DFT results

YBiB<sub>15</sub>C<sub>11</sub>N<sub>15</sub>H<sub>26</sub>Te<sub>3</sub> (P1) | HSE06 with spin-orbit coupling | bandgap calculated using HSE06 with SOC: 0.39 eV | HSE06 spin-splitting energy ΔE at the VBM: 0.000 meV | coefficient of the k-linear term in the valence-band-edge spin splitting calculated with HSE06: 0.05 eV Å | relative weight of the Rashba component in the HSE06 valence-band-edge spin texture: 0.00 % | HSE06 spin splitting at the conduction band minimum: 140 meV | linear-in-k spin-splitting parameter of the conduction band edge from HSE06: 1.87 eV Å
BiTlO<sub>2</sub> (Pm) | HSE06 with spin-orbit coupling | bandgap calculated using HSE06 with SOC: 1.87 eV | HSE06 spin-splitting energy ΔE at the VBM: 78 meV | coefficient of the k-linear term in the valence-band-edge spin splitting calculated with HSE06: 0.70 eV Å | relative weight of the Rashba component in the HSE06 valence-band-edge spin texture: 48 % | proportion of spin along one axis at the top of the valence band (HSE06 functional): 67 % | overall single-axis fraction of the VBM spin texture (HSE06): 65 %